Simulation summary

* NaTaN₂ [R3, #146]: r2SCAN magnetic moment 0.00 μB/atom
* Sr5Pt2Zn5 [C2/m]: r2SCAN magnetic moment 0.00 μB/atom